Computed values

LDA (VWN) gives C1 Se1 Si2 Te5 in P3m1, No. 156 (remark: doubtful) a density of states within about 0.2 eV of the Fermi level of 0.158 states/eV per atom.

r2SCAN gives Se5 Sn4 Zn1 in I4/mmm, No. 139 (3 GPa) a lattice constant a of 4.151 Å, a lattice constant c of 28.86 Å, a density of 6.245 g/cm³, a mean distance to the nearest neighbour of 2.690 Å, a shortest distance from Se to its first shell of neighbours of 2.498 Å and a longest distance from Se to its first shell of neighbours of 3.132 Å.